{"compound": "N-Nb2O5", "space_group": "C2/m", "system": "electrons", "method": "HSE06 + SOC", "Seebeck coefficient at 300 K and a carrier concentration of 1e+18 cm⁻³ [μV/K]": -458, "Seebeck coefficient at 300 K and a carrier concentration of 1e+19 cm⁻³ [μV/K]": -264, "Seebeck coefficient at 300 K and a carrier concentration of 1e+20 cm⁻³ [μV/K]": -93, "Seebeck coefficient at 300 K and a carrier concentration of 1e+21 cm⁻³ [μV/K]": -15}
{"compound": "monoclinic hafnium zirconate", "space_group": "No. 14", "method": "r2SCAN", "average frequency weighted by the Hf partial VDOS [cm-1]": 153, "average frequency weighted by the Zr partial VDOS [cm-1]": 217, "average frequency weighted by the O partial VDOS [cm-1]": 433}